DFT results

tetragonal rutile VO$_{2}$, (001) plane strained biaxially by -2.4%
functional: revTPSS
near-Fermi-level density of states (DOS, window half-width ≈ 0.2 eV): 0.506 states/eV per atom
spin polarization near E$_{F}$: 99.98 %
largest local spin magnetic moment μ$_{spin}$: 1.062 μB

PtNi$_{3}$ (#12), -0.5% uniaxial strain parallel to [001]
functional: PBE
near-Fermi-level density of states (DOS, window half-width ≈ 0.2 eV): 1.570 states/eV per atom
spin polarization near E$_{F}$: -72.60 %
largest local spin magnetic moment μ$_{spin}$: 0.742 μB
strain energy: 0.236 meV atom⁻¹
applied uniaxial stress (σ > 0 for tension): -1.220 GPa

WMo$_{2}$C$_{3}$ (#187)
functional: revTPSS
near-Fermi-level density of states (DOS, window half-width ≈ 0.2 eV): 0.194 states/eV per atom

TiSi (Cmmm), +1% biaxial strain in the (001) plane
functional: SCAN
near-Fermi-level density of states (DOS, window half-width ≈ 0.2 eV): 0.560 states/eV per atom
strain energy: 1.423 meV atom⁻¹
average in-plane normal stress (+ tensile, − compressive): 1.585 GPa

AgIn2Sn2 (I4mm), -0.75% biaxial strain in the (001) plane
functional: PBEsol
near-Fermi-level density of states (DOS, window half-width ≈ 0.2 eV): 0.455 states/eV per atom

PbGe$_{2}$C (#156)
functional: rev-vdW-DF2
near-Fermi-level density of states (DOS, window half-width ≈ 0.2 eV): 0.509 states/eV per atom
⟨v$_{F}$⟩: 6.381 10⁵ m/s

HgSnSeTe (#160)
functional: PBEsol
near-Fermi-level density of states (DOS, window half-width ≈ 0.2 eV): 0.401 states/eV per atom

NiSi2 (Fm-3m)
functional: PBE
near-Fermi-level density of states (DOS, window half-width ≈ 0.2 eV): 0.304 states/eV per atom
⟨v$_{F}$⟩: 6.868 10⁵ m/s

Nb$_{3}$VCN$_{3}$ (#25), -1% uniaxial strain parallel to [010]
functional: r2SCAN
near-Fermi-level density of states (DOS, window half-width ≈ 0.2 eV): 0.521 states/eV per atom

FePtPd$_{6}$ (#123)
functional: LAK
near-Fermi-level density of states (DOS, window half-width ≈ 0.2 eV): 0.780 states/eV per atom
spin polarization near E$_{F}$: -60.20 %
largest local spin magnetic moment μ$_{spin}$: 3.529 μB

tetragonal Pb2HfNbO6 (#123)
functional: WC
near-Fermi-level density of states (DOS, window half-width ≈ 0.2 eV): 0.367 states/eV per atom

NbO2, sheet, +0.8% uniaxial strain along a shortest lattice vector
functional: r2SCAN
remark: doubtful: the cells may differ in a second way, such as a distortion that only some of them made, so their differences needn't come from the stated change
near-Fermi-level density of states (DOS, window half-width ≈ 0.2 eV): 0.619 states/eV per atom
strain energy: -1.371 meV atom⁻¹
uniaxial stress as force per unit width (positive for tension): 0.634 N/m

gamma''-FeN
functional: PBEsol
near-Fermi-level density of states (DOS, window half-width ≈ 0.2 eV): 0.645 states/eV per atom
⟨v$_{F}$⟩: 3.713 10⁵ m/s

AlNbP$_{2}$Cl$_{2}$ (#10)
functional: rev-vdW-DF2
near-Fermi-level density of states (DOS, window half-width ≈ 0.2 eV): 0.440 states/eV per atom

Cu$_{3}$AuCl$_{4}$ (#139)
functional: LDA
remark: doubtful
near-Fermi-level density of states (DOS, window half-width ≈ 0.2 eV): 0.203 states/eV per atom

Pd$_{3}$Ir (#15)
functional: r2SCAN
near-Fermi-level density of states (DOS, window half-width ≈ 0.2 eV): 1.417 states/eV per atom